1. CdGa4Sb4S in R3m: r2SCAN and r2SCAN+rVV10 optical dielectric constant 12.7, ε$_{ionic}$ 2.12, n 3.56, birefringence 0.214, electronic zero-frequency reflectivity R(0) 0.316, α$_e$ 52.9 Å³ per formula unit
2. Ba$_2$MgSb$_2$ in #72: HSE optical dielectric constant 8.53, n 2.92, birefringence 0.181, electronic zero-frequency reflectivity R(0) 0.240, α$_e$ 32.0 Å³ per formula unit
3. CaCo(SO$_4$)$_2$ in #12: HSE optical dielectric constant 2.63, n 1.62, birefringence 0.014, electronic zero-frequency reflectivity R(0) 0.056, α$_e$ 12.5 Å³ per formula unit
4. CaFeOSe in #36: r2SCAN and HSE06 optical dielectric constant 4.90, ε$_{ionic}$ 5.15, n 2.21, birefringence 0.136, electronic zero-frequency reflectivity R(0) 0.143, α$_e$ 10.1 Å³ per formula unit
5. Gd(SO4)Cl in P21/c: HSE optical dielectric constant 3.08, n 1.76, birefringence 0.037, electronic zero-frequency reflectivity R(0) 0.075, α$_e$ 10.0 Å³ per formula unit
6. CaTi4O8 in P-1: r2SCAN+U and HSE06 optical dielectric constant 4.10, ε$_{ionic}$ 19.6, n 2.03, birefringence 0.588, electronic zero-frequency reflectivity R(0) 0.115, α$_e$ 21.0 Å³ per formula unit
7. Ca$_3$Ga$_2$N$_4$ in #12: HSE optical dielectric constant 5.20, n 2.28, birefringence 0.242, electronic zero-frequency reflectivity R(0) 0.152, α$_e$ 18.1 Å³ per formula unit
8. Bi2(SeO3)2(SeO4) in C2/c: r²SCAN optical dielectric constant 4.01, ε$_{ionic}$ 12.1, n 2.00, birefringence 0.183, electronic zero-frequency reflectivity R(0) 0.112, α$_e$ 27.0 Å³ per formula unit
9. hexagonal nickel(II) selenide in #194: PBEsol+U optical dielectric constant 19.3, ε$_{ionic}$ 3.58, n 4.39, birefringence 0.142, electronic zero-frequency reflectivity R(0) 0.396, α$_e$ 6.68 Å³ per formula unit
10. YSc$_2$N$_3$ in #71: HSE optical dielectric constant 8.36, n 2.89, birefringence 0.039, electronic zero-frequency reflectivity R(0) 0.236, α$_e$ 12.7 Å³ per formula unit
11. Sr$_7$ZrSi$_6$O$_{21}$ in #148: r²SCAN (remark: has imaginary modes) optical dielectric constant 2.88, n 1.70, birefringence 0.002, electronic zero-frequency reflectivity R(0) 0.067, α$_e$ 46.8 Å³ per formula unit, maximum polar-mode LO frequency ω$_{LO}$ 1066 cm^-1
12. GaV$_3$O$_8$ in #8: HSE optical dielectric constant 5.55, n 2.36, birefringence 0.203, electronic zero-frequency reflectivity R(0) 0.163, α$_e$ 19.6 Å³ per formula unit
13. ZrSe$_2$ (zirconium diselenide) in #11: r²SCAN optical dielectric constant 11.6, ε$_{ionic}$ 7.73, n 3.40, birefringence 0.455, electronic zero-frequency reflectivity R(0) 0.298, α$_e$ 13.2 Å³ per formula unit
14. Ba$_3$InRhO$_6$ in #167: r²SCAN optical dielectric constant 4.84, ε$_{ionic}$ 9.61, n 2.20, birefringence 0.202, electronic zero-frequency reflectivity R(0) 0.141, α$_e$ 23.2 Å³ per formula unit
15. BaCaTe$_2$ in #166: HSE optical dielectric constant 5.62, n 2.37, birefringence 0.021, electronic zero-frequency reflectivity R(0) 0.165, α$_e$ 21.6 Å³ per formula unit
16. Rb2Ti(IO3)6 in R-3: HSE optical dielectric constant 3.80, n 1.95, birefringence 0.015, electronic zero-frequency reflectivity R(0) 0.104, α$_e$ 50.2 Å³ per formula unit
17. Nb$_2$P$_4$O$_{15}$ in #4: HSE optical dielectric constant 2.73, n 1.65, birefringence 0.035, electronic zero-frequency reflectivity R(0) 0.060, α$_e$ 25.8 Å³ per formula unit
18. Ba$_4$SrHf$_5$O$_{15}$ in #166: HSE optical dielectric constant 4.06, n 2.02, birefringence 0.005, electronic zero-frequency reflectivity R(0) 0.113, α$_e$ 43.6 Å³ per formula unit
19. Ge(SO$_3$)$_2$ in #14: HSE optical dielectric constant 2.95, n 1.72, birefringence 0.104, electronic zero-frequency reflectivity R(0) 0.070, α$_e$ 11.0 Å³ per formula unit
20. Sc$_2$Ti$_2$O$_7$ in #12: HSE optical dielectric constant 3.95, n 1.99, birefringence 0.089, electronic zero-frequency reflectivity R(0) 0.109, α$_e$ 17.0 Å³ per formula unit
21. NiScAlO$_4$ in #74: HSE optical dielectric constant 3.73, n 1.93, birefringence 0.032, electronic zero-frequency reflectivity R(0) 0.101, α$_e$ 8.30 Å³ per formula unit
22. CuGaCr$_4$Se$_8$ in #216: HSE optical dielectric constant 9.95, n 3.15, birefringence 0.000, electronic zero-frequency reflectivity R(0) 0.269, α$_e$ 51.7 Å³ per formula unit
23. RbHoO$_2$ in #166: r²SCAN optical dielectric constant 3.46, ε$_{ionic}$ 10.9, n 1.86, birefringence 0.099, electronic zero-frequency reflectivity R(0) 0.091, α$_e$ 7.24 Å³ per formula unit
24. Ba$_2$AgCuSe$_2$F$_2$ in #115: HSE optical dielectric constant 4.95, n 2.22, birefringence 0.298, electronic zero-frequency reflectivity R(0) 0.144, α$_e$ 23.4 Å³ per formula unit
25. Sr(BrO$_3$)$_2$ (strontium bromate) in #9: r²SCAN optical dielectric constant 2.89, n 1.70, birefringence 0.046, electronic zero-frequency reflectivity R(0) 0.067, α$_e$ 13.2 Å³ per formula unit, maximum polar-mode LO frequency ω$_{LO}$ 874 cm^-1
26. BaNd$_2$O$_4$ in #62: HSE optical dielectric constant 3.97, n 1.99, birefringence 0.041, electronic zero-frequency reflectivity R(0) 0.110, α$_e$ 14.3 Å³ per formula unit
27. K$_2$MgCl$_4$ in #139: r2SCAN and r2SCAN+rVV10 optical dielectric constant 2.47, ε$_{ionic}$ 5.65, n 1.57, birefringence 0.008, electronic zero-frequency reflectivity R(0) 0.050, α$_e$ 14.6 Å³ per formula unit
28. Zn$_2$InCr$_3$S$_8$ in #166: r2SCAN and HSE06 optical dielectric constant 7.13, ε$_{ionic}$ 3.82, n 2.67, birefringence 0.073, electronic zero-frequency reflectivity R(0) 0.207, α$_e$ 42.2 Å³ per formula unit
29. AgNO3 in R3c: r²SCAN optical dielectric constant 3.42, ε$_{ionic}$ 4.04, n 1.85, birefringence 0.358, electronic zero-frequency reflectivity R(0) 0.089, α$_e$ 6.70 Å³ per formula unit; vs lab value: AgNO3 (Pbca): refractive index = 1.744 (293 K)
30. Sr$_2$SeO$_5$ in #107: HSE optical dielectric constant 2.99, n 1.73, birefringence 0.069, electronic zero-frequency reflectivity R(0) 0.071, α$_e$ 11.3 Å³ per formula unit
31. MgB$_2$C$_2$ in #58: HSE optical dielectric constant 7.31, n 2.70, birefringence 0.584, electronic zero-frequency reflectivity R(0) 0.212, α$_e$ 7.44 Å³ per formula unit
32. Mg$_6$NiFeO$_8$ in #47: HSE optical dielectric constant 3.51, n 1.87, birefringence 0.008, electronic zero-frequency reflectivity R(0) 0.092, α$_e$ 16.3 Å³ per formula unit